C15 Ru₂La, (100) surface, top layer 2 Ru, then La / r2SCAN meta-GGA / E_vac − EF: 3.58 eV
BeZn₃O₄ (Pmn2₁), electron trapped by its own lattice distortion / r2SCAN meta-GGA (remark: no self-trapped carrier was found) / polaron stabilization energy: 0.00 eV